According to GGA-PBEsol, Ca5B3O9F (No. 8) (+1.5% [010] uniaxial strain, lateral dimensions fixed) has a strain energy Es of 1.349 meV atom⁻¹ and a uniaxial stress (+ tensile, − compressive) of 2.292 GPa.
According to GFN1-xTB (tight binding), Ge3Si (P3m1) (+2% biaxial strain in the (0001) plane, other dimensions held) has a strain energy Es of 9.757 meV atom⁻¹ and a mean biaxial stress (tension positive) of 3.105 GPa.
According to rVV10, InSe (C2/m) (-4.5% uniaxial strain along [001], other dimensions held) (remark: doubtful: it relaxed to a cell whose proportions differ from the given one's by over 8%) has a strain energy Es of 5.506 meV atom⁻¹ and a uniaxial stress (+ tensile, − compressive) of -1.474 GPa.
According to r2SCAN meta-GGA, FrNa2AsS4 (No. 121) (under biaxial strain of +2.25% in the (100) plane) has a strain energy Es of 3.266 meV atom⁻¹ and a mean biaxial stress (tension positive) of 0.767 GPa.
According to GFN1-xTB (tight binding), rhombohedral Bi2Te3 (No. 166) (uniaxial strain ∥ [11-20]: +1.5%) has a strain energy Es of 0.603 meV atom⁻¹ and a uniaxial stress (+ tensile, − compressive) of 0.381 GPa.
At the r2SCAN meta-GGA level, KHBr2 (No. 166) (uniaxial strain ∥ [1-100]: -1.2%) shows a strain energy Es of 0.059 meV atom⁻¹ and a uniaxial stress (+ tensile, − compressive) of -0.050 GPa.
At the rigid-ion Morse (force field) level, theta-Al2O3 (under biaxial strain of -2% in the (001) plane) shows a strain energy Es of 6.321 meV atom⁻¹ and a mean biaxial stress (tension positive) of -5.171 GPa.
At the SOGGA level, BaSi2 (P4332) (+1.2% biaxial strain in the (001) plane) shows a strain energy Es of 1.944 meV atom⁻¹ and a mean biaxial stress (tension positive) of 1.105 GPa.